We ran LAK on r2SCAN geometries on a Ga atom (neighbours O at 1.82, 1.84 and 1.87 Å; H at 1.61 Å; nearest metal Ga at 3.04 Å; 1.61 Å from the defect) at an O vacancy holding two H (charge 0; as two H on metals; the missing O was bonded to 2 In and 1 Ga; nearest metals Ga at 1.8 Å, In at 2.3 Å, In at 2.4 Å, Ga at 3.2 Å and Ga at 3.4 Å) in amorphous InGaZnO4 of low density (5.24 g/cm³) (remark: such values missed their lab check; a learned potential made the glass) and found that its C_Q (e²qQ/h) of ⁷¹Ga is 12.4 MHz and its EFG asymmetry parameter η is 0.22.